Si_W–V_W defect complex in tetragonal W5Si3 (No. 140) was studied in RPBE + transition-state theory with r2SCAN vibrations (remark: the same calculation in r2SCAN missed its lab check on diffusion in compounds; a lower path may exist; an unusually large prefactor, for which the harmonic approximation is untested), where its log10(D_defect,c / cm² s⁻¹) at 300 °C equals -25.9.